STe₂Y₂ in Pnma, no. 62 / r2SCAN+rVV10 / cell volume per atom: 29.5 Å³ per atom
K7P3 in P21/m / r2SCAN+rVV10 / cell volume per atom: 34.4 Å³ per atom